Computed values

We ran PBE on ordered Si₀.₅Ge₀.₂₅Sn₀.₂₅ (space group P4̄m2) ((001) in-plane biaxial strain of +0.75%) and found that its unit cell dimension a is 4.156 Å, its c lattice constant is 5.819 Å, its crystal density is 4.089 g/cm^3, its ⟨dNN⟩ is 2.509 Å, its min. Si–1NN distance is 2.479 Å and its maximum first-shell bond length around silicon is 2.597 Å.

We ran PBE+U on Ni₃AgCs₂F₁₂ (space group R3̄m) and found that its unit cell dimension a is 7.330 Å and its c lattice constant is 18.72 Å.

As measured, Sr2TiO4 (I4/mmm) has a = 3.88, c = 12.6 Å (K2NiF4 type, X-ray diffraction) and a density of 4.7 g/cm³. When Ruddlesden-Popper Sr2TiO4 (space group I4/mmm) is calculated with PBEsol, the unit cell dimension a is 3.876 Å, the c lattice constant is 12.52 Å, the crystal density is 5.069 g/cm^3, the ⟨dNN⟩ is 2.100 Å, the min. O–1NN distance is 1.938 Å and the maximum first-shell bond length around oxygen is 1.984 Å.

When W₂Pb₆O₁₀Br₃Cl (space group Amm2) is calculated with PBE, the unit cell dimension a is 11.35 Å, the b lattice parameter is 5.732 Å, the c lattice constant is 13.58 Å, the crystal density is 7.697 g/cm^3, the ⟨dNN⟩ is 2.276 Å and the min. W–1NN distance is 1.734 Å.